Relaxed structures from a DFT study of Si on Al's site next to Zr on Al's site in AlN (P63mc)

They can include metastable forms, forms that only their symmetry keeps from distorting, and reference structures, such as a clean host or a free molecule. Many lattices were held, and may come from another functional. Learned potentials proposed many of the starting structures, and made any amorphous part.

A supercell with the defect (34 Al, 36 N, 1 Si and 1 Zr atoms, charge +1, net moment 1 μB), relaxed in r2SCAN:
72
Lattice="-7.7678 -2.6908 -4.9789 7.7678 2.6908 -4.9789 4.6607 -8.0725 4.9789" pbc="T T T"
N -1.563 -0.898 -8.061
N 1.532 -0.892 -8.08
Al -0.011 -1.779 -7.481
N 4.673 1.109 -5.652
N -1.553 -4.477 -5.557
N 1.525 -4.523 -5.59
N 4.681 -4.438 -5.555
N 2.874 -1.906 -5.623
N -0.053 -1.806 -5.595
N -3.115 -1.801 -5.543
Zr 4.62 -0.94 -5.202
Al 1.547 -6.299 -4.981
Al 4.677 -6.255 -4.974
Al -3.098 -3.581 -4.952
Al 0 -3.59 -4.99
Al 3.06 -3.645 -4.97
Al -1.57 -0.885 -4.992
Al 1.461 -0.899 -4.961
Al 6.224 1.841 -4.967
N 7.786 -0.9 -3.175
N -4.659 -6.303 -3.093
N -1.544 -6.289 -3.084
N 1.555 -6.274 -3.074
N 4.664 -6.274 -3.079
N 7.742 -6.269 -3.101
N 0.019 -3.585 -3.107
N 3.101 -3.594 -3.069
N 6.226 -3.585 -3.08
N -1.524 -0.881 -3.095
N 1.539 -0.907 -3.057
N -3.099 -3.577 -2.976
N 4.658 -0.916 -3.004
Al -3.095 -7.163 -2.482
Al 0.009 -7.188 -2.494
Al 3.111 -7.168 -2.492
Al 6.211 -7.176 -2.489
Al -4.715 -4.522 -2.53
Al -1.495 -4.515 -2.513
Al 1.551 -4.484 -2.501
Al 4.666 -4.484 -2.495
Al 7.768 -4.489 -2.483
Al -0.006 -1.815 -2.503
Al 3.103 -1.8 -2.46
Al 6.201 -1.808 -2.482
Al 9.34 -1.822 -2.496
Al -3.109 -1.716 -2.541
Al 4.65 0.885 -2.479
N -1.568 -9.878 -0.599
N 0.029 -7.208 -0.6
N 3.109 -7.157 -0.595
N 6.215 -7.184 -0.585
N -1.231 -4.528 -0.606
N 4.664 -4.481 -0.598
N 7.751 -4.466 -0.591
N 10.909 -4.457 -0.591
N 1.535 -4.432 -0.557
N 0.005 -1.912 -0.555
N 3.113 -1.792 -0.552
Al -0.01 -8.986 -0.009
Al -1.485 -6.313 0.015
Al 1.555 -6.295 0.003
Al 4.665 -6.268 0.002
Al 7.751 -6.241 0.006
Si 0.087 -3.602 0.021
Al 3.142 -3.582 0.007
Al 6.214 -3.582 -0.002
Al 1.561 -0.895 0
N 1.556 -6.291 1.893
N 4.669 -6.262 1.9
N 7.769 -6.286 1.899
Al 3.125 -7.165 2.487
Al 6.211 -7.175 2.483

A supercell with the defect (34 Al, 36 N, 1 Si and 1 Zr atoms, charge +1, net moment 1 μB), relaxed in HSE06:
72
Lattice="-7.7678 -2.6908 -4.9789 7.7678 2.6908 -4.9789 4.6607 -8.0725 4.9789" pbc="T T T"
N -1.563 -0.896 -8.058
N 1.53 -0.892 -8.081
Al -0.013 -1.78 -7.483
N -1.554 -4.476 -5.557
N 1.526 -4.525 -5.591
N 4.682 -4.437 -5.557
N 2.883 -1.914 -5.625
N -0.051 -1.806 -5.596
N 4.678 1.111 -5.646
N -3.114 -1.801 -5.538
Zr 4.61 -0.931 -5.207
Al 1.547 -6.3 -4.981
Al 4.679 -6.253 -4.974
Al -3.097 -3.582 -4.951
Al 0.001 -3.59 -4.993
Al 3.061 -3.649 -4.968
Al -1.568 -0.885 -4.991
Al 1.467 -0.903 -4.962
Al 6.228 1.843 -4.964
N 7.783 -0.901 -3.181
N -4.66 -6.304 -3.095
N -1.545 -6.287 -3.084
N 1.555 -6.274 -3.073
N 4.665 -6.273 -3.079
N 7.743 -6.27 -3.099
N 0.023 -3.583 -3.11
N 3.102 -3.593 -3.067
N 6.225 -3.584 -3.078
N -1.524 -0.882 -3.094
N 1.539 -0.907 -3.057
N -3.097 -3.584 -2.966
N 4.655 -0.908 -3.006
Al -3.096 -7.165 -2.484
Al 0.008 -7.187 -2.493
Al 3.111 -7.167 -2.492
Al 6.212 -7.176 -2.488
Al -4.72 -4.522 -2.534
Al -1.486 -4.514 -2.519
Al 1.552 -4.483 -2.501
Al 4.667 -4.483 -2.494
Al 7.767 -4.489 -2.482
Al -0.005 -1.815 -2.503
Al 3.104 -1.796 -2.461
Al 6.196 -1.804 -2.488
Al 9.338 -1.822 -2.498
Al -3.109 -1.717 -2.537
Al 4.648 0.887 -2.476
N -1.568 -9.88 -0.599
N 0.027 -7.207 -0.599
N 3.109 -7.157 -0.595
N 6.218 -7.187 -0.584
N -1.24 -4.526 -0.612
N 4.663 -4.482 -0.598
N 7.75 -4.467 -0.59
N 10.911 -4.456 -0.59
N 1.529 -4.432 -0.557
N 0.004 -1.915 -0.554
N 3.114 -1.792 -0.55
Al -0.01 -8.986 -0.007
Al -1.486 -6.31 0.016
Al 1.554 -6.295 0.004
Al 4.666 -6.27 0.001
Al 7.753 -6.242 0.008
Si 0.08 -3.605 0.018
Al 3.14 -3.583 0.005
Al 6.213 -3.582 -0.004
Al 1.56 -0.897 -0.002
N 1.556 -6.292 1.893
N 4.669 -6.264 1.899
N 7.768 -6.283 1.902
Al 3.125 -7.165 2.487
Al 6.212 -7.176 2.482

A supercell with the defect (34 Al, 36 N, 1 Si and 1 Zr atoms, charge +1, net moment 1 μB), relaxed in PBEsol:
72
Lattice="-7.7678 -2.6908 -4.9789 7.7678 2.6908 -4.9789 4.6607 -8.0725 4.9789" pbc="T T T"
N -1.562 -0.897 -8.056
N 1.531 -0.893 -8.082
Al -0.01 -1.781 -7.479
N -1.555 -4.474 -5.56
N 1.527 -4.524 -5.588
N 4.682 -4.438 -5.555
N 2.887 -1.909 -5.624
N -0.048 -1.805 -5.593
N 4.677 1.101 -5.644
N -3.113 -1.804 -5.543
Zr 4.612 -0.931 -5.212
Al 1.548 -6.302 -4.98
Al 4.678 -6.253 -4.974
Al 0.002 -3.589 -4.99
Al 3.064 -3.649 -4.966
Al -1.568 -0.884 -4.992
Al 1.469 -0.897 -4.957
Al 6.231 1.84 -4.963
Al -3.096 -3.581 -4.946
N 7.783 -0.9 -3.173
N -4.662 -6.304 -3.097
N -1.545 -6.289 -3.086
N 1.556 -6.275 -3.072
N 4.665 -6.275 -3.078
N 7.742 -6.269 -3.1
N 0.02 -3.585 -3.106
N 3.102 -3.593 -3.065
N 6.226 -3.585 -3.076
N -1.524 -0.882 -3.093
N 1.539 -0.907 -3.053
N -3.098 -3.58 -2.97
N 4.657 -0.909 -3.032
Al -3.097 -7.161 -2.482
Al 0.007 -7.186 -2.494
Al 3.112 -7.168 -2.491
Al 6.212 -7.178 -2.488
Al -4.715 -4.522 -2.536
Al -1.494 -4.516 -2.516
Al 1.551 -4.484 -2.5
Al 4.668 -4.484 -2.494
Al 7.768 -4.49 -2.482
Al -0.006 -1.815 -2.5
Al 3.106 -1.796 -2.466
Al 6.199 -1.804 -2.49
Al 9.338 -1.822 -2.495
Al -3.11 -1.718 -2.542
Al 4.648 0.886 -2.481
N -1.569 -9.878 -0.599
N 0.027 -7.206 -0.6
N 3.109 -7.156 -0.593
N 6.217 -7.185 -0.584
N -1.249 -4.525 -0.605
N 4.665 -4.483 -0.598
N 7.752 -4.468 -0.59
N 10.91 -4.458 -0.59
N 1.531 -4.433 -0.559
N 0.003 -1.913 -0.553
N 3.117 -1.79 -0.555
Al -0.01 -8.986 -0.01
Al -1.489 -6.311 0.018
Al 1.553 -6.293 0.003
Al 4.666 -6.269 0.002
Al 7.75 -6.245 0.011
Si 0.08 -3.603 0.022
Al 3.141 -3.583 0.002
Al 6.213 -3.581 -0.005
Al 1.56 -0.896 -0.005
N 1.555 -6.292 1.894
N 4.668 -6.262 1.901
N 7.768 -6.284 1.903
Al 3.125 -7.165 2.487
Al 6.21 -7.175 2.483

A supercell with the defect (34 Al, 36 N, 1 Si and 1 Zr atoms, charge +1, net moment 1 μB), relaxed in RPBE:
72
Lattice="-7.7678 -2.6908 -4.9789 7.7678 2.6908 -4.9789 4.6607 -8.0725 4.9789" pbc="T T T"
N -1.563 -0.898 -8.057
N 1.532 -0.892 -8.081
Al -0.01 -1.78 -7.48
N -1.554 -4.476 -5.558
N 1.525 -4.525 -5.588
N 4.682 -4.437 -5.553
N 2.878 -1.908 -5.622
N -0.052 -1.806 -5.594
N 4.676 1.105 -5.649
N -3.115 -1.802 -5.543
Zr 4.616 -0.937 -5.205
Al 1.548 -6.302 -4.98
Al 4.678 -6.253 -4.974
Al 0.001 -3.589 -4.99
Al 3.062 -3.648 -4.967
Al -1.569 -0.884 -4.993
Al 1.463 -0.896 -4.957
Al 6.23 1.841 -4.965
Al -3.097 -3.581 -4.949
N 7.784 -0.899 -3.171
N -4.661 -6.305 -3.095
N -1.544 -6.29 -3.085
N 1.556 -6.275 -3.072
N 4.664 -6.274 -3.078
N 7.74 -6.269 -3.101
N 0.019 -3.585 -3.106
N 3.102 -3.593 -3.066
N 6.226 -3.585 -3.077
N -1.523 -0.88 -3.094
N 1.539 -0.907 -3.053
N -3.098 -3.578 -2.977
N 4.658 -0.913 -3.018
Al -3.096 -7.16 -2.481
Al 0.008 -7.187 -2.495
Al 3.112 -7.168 -2.492
Al 6.212 -7.177 -2.488
Al -4.712 -4.522 -2.535
Al -1.497 -4.516 -2.517
Al 1.55 -4.484 -2.501
Al 4.667 -4.484 -2.495
Al 7.768 -4.49 -2.482
Al -0.007 -1.815 -2.5
Al 3.104 -1.798 -2.463
Al 6.201 -1.806 -2.486
Al 9.338 -1.822 -2.495
Al -3.11 -1.718 -2.545
Al 4.649 0.885 -2.481
N -1.57 -9.878 -0.6
N 0.028 -7.208 -0.601
N 3.109 -7.156 -0.594
N 6.216 -7.184 -0.583
N -1.239 -4.527 -0.606
N 4.665 -4.482 -0.599
N 7.751 -4.468 -0.59
N 10.91 -4.457 -0.591
N 1.535 -4.433 -0.558
N 0.003 -1.911 -0.553
N 3.115 -1.79 -0.553
Al -0.011 -8.987 -0.011
Al -1.487 -6.312 0.016
Al 1.554 -6.293 0.002
Al 4.665 -6.268 0.002
Al 7.751 -6.245 0.009
Si 0.085 -3.601 0.023
Al 3.143 -3.583 0.003
Al 6.214 -3.582 -0.005
Al 1.56 -0.895 -0.004
N 1.555 -6.292 1.894
N 4.668 -6.26 1.901
N 7.768 -6.285 1.901
Al 3.125 -7.164 2.487
Al 6.21 -7.174 2.482
